Crystal	Space group	Case	Theory	Remark	Result
tetragonal TiNbW2Al12	I4/mmm	-	r2SCAN	-	DOS within ~0.4 eV of EF 0.267 states/eV per atom; mixing enthalpy with respect to P4/mmm TiWAl6 and P4/mmm NbWAl6 -4.333 meV/atom
monoclinic PtNi3GeSi3	Pm	palladium atom occupying a nickel lattice site (next to 2 Ge, 4 Ni and 4 Si), 8.33% Pd doping	PBEsol	-	DOS within ~0.4 eV of EF 0.299 states/eV per atom
Sr4Bi3	I-43d	neutral Sr-on-Bi antisite, 28-atom cell	LDA	-	DOS within ~0.4 eV of EF 0.154 states/eV per atom
monoclinic HfTa2Mo2C5	C2/m	-	RPBE	-	DOS within ~0.4 eV of EF 0.326 states/eV per atom
ε-AuSn2	-	-	PBE	doubtful: the average over energy may be far from the value at the Fermi level itself, and can even change the other way	DOS within ~0.4 eV of EF 0.333 states/eV per atom
cubic Ag (elemental silver)	Fm-3m	neutral vacancy, 27-atom supercell	PBEsol	doubtful	DOS within ~0.4 eV of EF 0.332 states/eV per atom
cubic Na2ZnHgH6	Fm-3m	-	r2SCAN	-	DOS within ~0.4 eV of EF 0.093 states/eV per atom
trigonal TaWS2Se2	P3m1	-	LDA	doubtful: the average over energy may be far from the value at the Fermi level itself, and can even change the other way	DOS within ~0.4 eV of EF 0.355 states/eV per atom
trigonal Hf2TiCN2	P3m1	neutral hafnium vacancy (next to 6 N), 24-atom supercell	PBEsol	-	DOS within ~0.4 eV of EF 0.195 states/eV per atom
CdGa2	P-3m1	Si substituting for Ga, 1 in 18	vdW-DF	doubtful	DOS within ~0.4 eV of EF 0.386 states/eV per atom
monoclinic MnPt2Ni9	P2/m	cobalt atom occupying a platinum lattice site, substituted fraction x = 1/4	PBEsol	-	DOS within ~0.4 eV of EF 1.346 states/eV per atom; spin polarization near the Fermi level -38.44 %; net spin magnetisation per cell 20.06 μ_B; max. atomic spin moment ms 3.108 μ_B
hexagonal TiOsP	P-62m	-	PBE	-	DOS within ~0.4 eV of EF 0.613 states/eV per atom